First-principles data

According to SevenNet-0+D3(BJ) (machine-learned potential), LiNb3O8 (P21/c) has a formation energy of -2.6 eV/atom.
At the HSE06 level, zinc at the silver position (Zn_Ag) (site 2 of 2) in Ag2PbSnCl6 (R3) (Zn doping level: 12.5%) shows a calculated widest gap near the Fermi level of 3.851 eV and a calculated gap between filled and empty levels of 0.000 eV.
At the mBEEF level, a neutral O vacancy (site 12 of 12) in PbBi3Fe3TiO12 (P1) (40-atom cell, from the pure elements) (remark: not the ground state; doubtful: it includes the strain energy of another functional's geometry) shows a formation energy of 3.9 eV.
At the HSE12s level, the (010) surface of MgHgZnS3 (Imm2) (8.0 Å film) shows an electron affinity of 3.9 eV.
At the mBJ level, lead at the indium position (Pb_In) in ordered HgIn0.5Al0.5Cl2 (Cm) (1-in-4 replacement) shows a calculated widest gap near the Fermi level of 0.715 eV and a calculated gap between filled and empty levels of 0.000 eV.
At the r2SCAN+SOC level, IrRh6Zn (P4/mmm) shows a density of states within about 0.4 eV of the Fermi level of 1.002 states/eV per atom.
According to PBEsol, tin at the niobium position (Sn_Nb) in rhombohedral perovskite KNbO3 (1-in-7 replacement) has a net spin moment of the cell of 0.959 μB and a largest spin moment on one atom of 0.068 μB.
At the PBEsol level, Ta2TiVFe2 (C2/m) shows a volume of 14 Å³/atom.